r2SCAN+U+rVV10 gives C4H14N2O10Te2V2 in P-1 a hole effective mass along a direction 7° from [1−10] of 2.6 m₀ and a m*h (∥ [110]) of 3.1 m₀.
r2SCAN+rVV10 gives monoclinic C14H18BrNO4S in P2_1, monoclinic a hole effective mass along a direction 3° from [101] of 34 m₀.